crystal, system, method, remark, result
zinc-blende silicon carbide, "carbon-site germanium, neutral charge state", PBEsol (partly with r2SCAN force constants) + T-matrix and Boltzmann transport, the same calculation in r2SCAN missed its lab check; may not be converged in the phonon mesh, defect concentration for a 10% reduction in lattice thermal conductivity at 300 K 2.1e+18 per cm³; defect concentration for a 50% reduction in lattice thermal conductivity at 300 K 5.6e+19 per cm³
clean a-Al2O3 slab, "surface Al atom (bonded to 4 O, and to O of the adsorbate; 2.4 Å below the adsorbate-free surface's top heavy atom) beside intact adsorbed H2O, adsorbate coverage of 0.90 per nm²", r2SCAN+rVV10, "one small patch, and a learned potential made the glass; at best metastable, as a reacted form is lower", smallest bonded Al–O distance 1.79 Å; longest Al-O bond distance 1.90 Å; Al–O bond length to the adsorbate 1.99 Å